Simulation summary

Compound  Symmetry  Functional  dω/dP of the highest-frequency phonon [cm-1/GPa]  Grüneisen parameter of the highest-frequency mode  Minimum mode Grüneisen parameter for frequencies at or above 50 cm-1  Bulk modulus [GPa]
orthorhombic Ba2SiO4  Pnma  DFT-r2SCAN  5.6  0.47  0.21  79
MgCd3Te4  Amm2  r2SCAN+rVV10  9.1  1.49  0.5  42